DFT results

ScSbO4 (P21/c) / r2SCAN meta-GGA / specific isochoric heat capacity cv at T = 298 K 0.475 J/g·K
AgAl5S8 (F-43m) / r2SCAN meta-GGA / specific isochoric heat capacity cv at T = 298 K 0.603 J/g·K
krieselite (Al2GeO4F2) / r2SCAN meta-GGA / specific isochoric heat capacity cv at T = 298 K 0.665 J/g·K
Ba3B2S6 (C2/c) / r²SCAN+rVV10 / specific isochoric heat capacity cv at T = 298 K 0.369 J/g·K
KCd(CO3)F (P-6c2) / r2SCAN meta-GGA / specific isochoric heat capacity cv at T = 298 K 0.553 J/g·K
GdBiO4 (P2_1/c) / r2SCAN meta-GGA / specific isochoric heat capacity cv at T = 298 K 0.280 J/g·K
B2AsP (P-4m2) / r2SCAN meta-GGA / specific isochoric heat capacity cv at T = 298 K 0.494 J/g·K
FeTi2O5 (C2/c) / r²SCAN+U / specific isochoric heat capacity cv at T = 298 K 0.653 J/g·K
BaFe2(P2O7)2 (P-1) / r²SCAN+U / specific isochoric heat capacity cv at T = 298 K 0.567 J/g·K
GaAlS3 (Cc) / r2SCAN meta-GGA / specific isochoric heat capacity cv at T = 298 K 0.556 J/g·K
Mg3Ti2O7 (Cmc21) / r2SCAN meta-GGA / specific isochoric heat capacity cv at T = 298 K 0.793 J/g·K
Cd2SiO4 (Fddd) / r2SCAN meta-GGA / specific isochoric heat capacity cv at T = 298 K 0.408 J/g·K
LiU3O8 (Amm2) / r²SCAN+U / specific isochoric heat capacity cv at T = 298 K 0.289 J/g·K
beta-Sr2SiO4 (P2_1/c) / r2SCAN meta-GGA / specific isochoric heat capacity cv at T = 298 K 0.489 J/g·K
SrPdVO5 (P-1) / r2SCAN meta-GGA / specific isochoric heat capacity cv at T = 298 K 0.469 J/g·K
TlNdSe2 (R-3m) / r²SCAN+rVV10 / specific isochoric heat capacity cv at T = 298 K 0.193 J/g·K